Calculated properties

Compound  Symmetry  Case  Method  Remark  Ordinary Hall effect (OHE) coefficient in a weak a-axis magnetic field at 295 K (negative for electrons) [×10⁻¹⁰ m³/C]  Ordinary low-field Hall coefficient R_H for B ∥ b at 295 K (negative for electrons) [×10⁻¹⁰ m³/C]  R_H (ordinary, B → 0, B ∥ c, T = 295 K, negative if electron-like) [×10⁻¹⁰ m³/C]  Ordinary Hall effect (OHE) coefficient averaged over orientations at 295 K (weak field, negative for electrons) [×10⁻¹⁰ m³/C]
orthorhombic CoNbSi  Pnma  r2SCAN structure, axes b < a < c  HSE06 + Boltzmann transport with a constant relaxation time  the same calculation in r2SCAN missed its lab check on Hall coefficients for a constant mean free path; the mean Hall coefficient's sign depends on the scattering that is assumed  -17.1  1.63  -4.65  -6.72